Calculations on Cu$_{5}$AgRu$_{2}$ in P3m1, no. 156 (-1.5% uniaxial strain along [0001]) with PBEsol yield a V/N of 13 Å³/atom.
Calculations on Bi$_{2}$Ga$_{2}$Ca in P6$_{3}$/mmc, no. 194 with r2SCAN yield a mass density of 6.608 g/cm³, a mean nearest-neighbour distance of 2.761 Å, a lattice parameter a of 4.412 Å, a lattice parameter c of 17.81 Å and a mean distance between the gallium site and the 4 closest atoms of 2.709 Å.